Calculated properties

Crystal, System, Method, Rh–F distance (bond broken in the reaction) [Å], Mayer bond order for the rhodium–fluorine bond that undergoes cleavage in the reaction, Si–H distance (bond broken in the reaction) [Å], Mayer bond order for the silicon–hydrogen bond that undergoes cleavage in the reaction, Rh–H distance (bond formed in the reaction) [Å], Rh–H Mayer BO (bond made in the reaction)
an intermediate of the gas-phase ligand exchange RhHF5 + SiH4 → RhH2F4 + SiH3F, "quartet, whose only reacting bonds are the old Rh-F and the new Si-F", ωB97X-D3(BJ), 2.36, 0.14, 3.26, 0.03, 6.52, 0.00